First-principles data

Within r2SCAN meta-GGA, Ir<sub>3</sub>Ba<sub>2</sub>O<sub>10</sub> (20-1) (C2/m, no. 12) (Ba (out of BaO<sub>2</sub>) termination above 2 O and, on the other side, 2 O (out of BaO<sub>2</sub>) termination above 2 Ir) is found to have an avg. surface energy γ<sub>s</sub> of 1.04 J m-2 and a directionally averaged mean tensile surface stress f of 0.5 N/m. Within r2SCAN meta-GGA, Al<sub>4</sub>CuPd<sub>3</sub> (11-20) (R3, no. 146) (Al termination above Al and PdAl and, on the other side, CuAl termination above Pd) is found to have an avg. surface energy γ<sub>s</sub> of 1.76 J m-2 and a directionally averaged mean tensile surface stress f of 1.4 N/m. CuLa<sub>2</sub>CsSe<sub>4</sub> (001) (Cmcm, no. 63) (Se termination above La and, on the other side, CsCuSe termination above Se) was studied in r²SCAN+rVV10, where its avg. surface energy γ<sub>s</sub> equals 0.52 J m-2 and its directionally averaged mean tensile surface stress f equals 0.2 N/m. Within r2SCAN meta-GGA, NiW<sub>2</sub>P<sub>3</sub> (001) (C2/m, no. 12) (a half layer of P termination above P and W and, on the other side, a half layer of P termination above W) is found to have an avg. surface energy γ<sub>s</sub> of 1.76 J m-2 and a directionally averaged mean tensile surface stress f of 0.4 N/m. Within r2SCAN meta-GGA, SrSi<sub>7</sub>P<sub>10</sub> (001) (P1, no. 1) (a half layer of P termination above P and Sr and, on the other side, a half layer of P termination above Si) is found to have an avg. surface energy γ<sub>s</sub> of 0.74 J m-2 and a directionally averaged mean tensile surface stress f of 0.8 N/m. Within r2SCAN meta-GGA, IrSb (10-11) (P6<sub>3</sub>/mmc, no. 194) (Sb termination above Ir and, on the other side, Ir termination above Sb) is found to have an avg. surface energy γ<sub>s</sub> of 1.31 J m-2 and a directionally averaged mean tensile surface stress f of 1.2 N/m. Within r2SCAN meta-GGA, eta-Cr<sub>3</sub>Nb<sub>3</sub>C (110) (a half layer of Cr termination above 2 Nb and, on the other side, a half layer of Cr termination above Nb<sub>2</sub>Cr<sub>3</sub>C) is found to have an avg. surface energy γ<sub>s</sub> of 3.12 J m-2 and a directionally averaged mean tensile surface stress f of 2.3 N/m. GaMnTi<sub>2</sub> (001) (P4/mmm, no. 123) (Ti termination above Mn and, on the other side, Ga termination above Ti) was studied in r2SCAN meta-GGA, where its avg. surface energy γ<sub>s</sub> equals 1.90 J m-2 and its directionally averaged mean tensile surface stress f equals 2.8 N/m. Within r2SCAN meta-GGA, Ga<sub>5</sub>Mg<sub>2</sub> (100) (I4/mmm, no. 139) (MgGa termination above MgGa and, on the other side, 3 Ga termination above MgGa) is found to have an avg. surface energy γ<sub>s</sub> of 0.79 J m-2 and a directionally averaged mean tensile surface stress f of 1.1 N/m. Within r2SCAN meta-GGA, CoErC<sub>2</sub> (111) (Amm2, no. 38) (C termination above C and Er and, on the other side, Co termination above Er) is found to have an avg. surface energy γ<sub>s</sub> of 1.75 J m-2 and a directionally averaged mean tensile surface stress f of 0.3 N/m. Within r2SCAN meta-GGA, PdSe (100) (P4<sub>2</sub>/m, no. 84) (Pd termination above 2 Se and, on the other side, 2 Se termination above Pd) is found to have an avg. surface energy γ<sub>s</sub> of 0.84 J m-2 and a directionally averaged mean tensile surface stress f of 0.2 N/m. Al<sub>4</sub>Rh<sub>5</sub>Mn (100) (P4/mmm, no. 123) (MnAl<sub>4</sub> termination above 5 Rh and, on the other side, 5 Rh termination above MnAl<sub>4</sub>) was studied in r2SCAN meta-GGA, where its avg. surface energy γ<sub>s</sub> equals 2.87 J m-2 and its directionally averaged mean tensile surface stress f equals 2.0 N/m. Within r²SCAN+rVV10, the (001) surface of monoclinic MnSb2S4 (C2/m) (ending in S over Sb) is found to have an avg. surface energy γ<sub>s</sub> of 0.20 J m-2 and a directionally averaged mean tensile surface stress f of 0.2 N/m. The (101) surface of MgZr3N4 (I4/mmm) (ending in MgN over ZrN and, on the other side, ending in ZrN over ZrN and ZrN) was studied in r2SCAN meta-GGA, where its avg. surface energy γ<sub>s</sub> equals 2.15 J m-2 and its directionally averaged mean tensile surface stress f equals 0.1 N/m. filled skutterudite Fe<sub>4</sub>LaP<sub>12</sub> (211) (P termination above LaFe (out of LaFe<sub>2</sub>) and P and, on the other side, Fe (out of LaFe<sub>2</sub>) termination above P) was studied in r2SCAN meta-GGA, where its avg. surface energy γ<sub>s</sub> equals 1.75 J m-2 and its directionally averaged mean tensile surface stress f equals -0.1 N/m. Within r2SCAN meta-GGA, RhZnMgO<sub>4</sub> (110) (Imma, no. 74) (Zn termination above MgRhO<sub>4</sub> and, on the other side, MgRhO<sub>4</sub> termination above Zn) is found to have an avg. surface energy γ<sub>s</sub> of 1.46 J m-2 and a directionally averaged mean tensile surface stress f of 0.0 N/m. Within r2SCAN meta-GGA, eta-Ni<sub>3</sub>Ti (0001) (Ni3Ti termination above Ni3Ti) is found to have an avg. surface energy γ<sub>s</sub> of 2.43 J m-2 and a directionally averaged mean tensile surface stress f of 2.2 N/m. The (100) surface of SrZn5 (Pnma) (ending in Zn over Zn and, on the other side, ending in Sr over 2 Zn) was studied in r2SCAN meta-GGA, where its avg. surface energy γ<sub>s</sub> equals 0.89 J m-2 and its directionally averaged mean tensile surface stress f equals 0.8 N/m. Within r2SCAN meta-GGA, Ga<sub>4</sub>Ti<sub>2</sub>Zr (110) (I4/mmm, no. 139) (Ga termination above 2 Ti and, on the other side, ZrGa<sub>2</sub> termination above Ga) is found to have an avg. surface energy γ<sub>s</sub> of 1.79 J m-2 and a directionally averaged mean tensile surface stress f of 2.6 N/m. C<sub>16</sub>H<sub>26</sub>Cu<sub>2</sub>N<sub>4</sub>O<sub>12</sub> (001) (P-1, no. 2) (H (out of H<sub>2</sub>O) termination above CN and CH<sub>3</sub> and, on the other side, H termination above H, H, C, O, HO (out of H<sub>2</sub>O) and C<sub>2</sub>H) was studied in r²SCAN+rVV10, where its avg. surface energy γ<sub>s</sub> equals 0.23 J m-2 and its directionally averaged mean tensile surface stress f equals 0.2 N/m. GaSrTeO<sub>5</sub> (110) (C2/c, no. 15) (GaO termination above O and, on the other side, Sr termination above O) was studied in r2SCAN meta-GGA, where its avg. surface energy γ<sub>s</sub> equals 0.63 J m-2 and its directionally averaged mean tensile surface stress f equals 0.4 N/m. Within r2SCAN meta-GGA, BeGeAs<sub>2</sub> (101) (I-42d, no. 122) (a half layer of Be termination above As) is found to have an avg. surface energy γ<sub>s</sub> of 1.16 J m-2 and a directionally averaged mean tensile surface stress f of 1.2 N/m. The (001) surface of Ga2TeS2 (I41md) (ending in half a plane of Ga over Te and, on the other side, ending in half a plane of Ga over 2 S) was studied in r²SCAN+rVV10, where its avg. surface energy γ<sub>s</sub> equals 0.90 J m-2 and its directionally averaged mean tensile surface stress f equals -0.2 N/m. The (100) surface of Ba2IrCuAl4 (Amm2) (ending in Al over BaIr and, on the other side, ending in Al over BaCu) was studied in r2SCAN meta-GGA, where its avg. surface energy γ<sub>s</sub> equals 0.99 J m-2 and its directionally averaged mean tensile surface stress f equals 0.3 N/m.